## amorphous HfO$_{2}$ film with TiN(001) top and bottom electrodes and 5.2 × 10¹⁴ cm⁻² of extra oxygen, Hf atom (bonded to 5 O at 1.89 to 2.12 Å; 3.5 Å from the defect's centre; 3.4 Å into the amorphous HfO2 from the electrode's outer plane) at La on Hf's site (2.9 Å into the amorphous HfO2 from the electrode's outer plane) in a stack
PBEsol ΔSCF on r2SCAN geometries results
remark: atoms' shifts narrowly missed their lab check; one small model of the interface; the stack has a lower, rebuilt form; includes a wider rearrangement of the stack; atoms move off their sites; the oxide's binding energies are probably too high
Hf 4f BE shift vs. HfF$_{4}$(g) (solid from E$_{F}$, gas from E$_{vac}$): -9.50 eV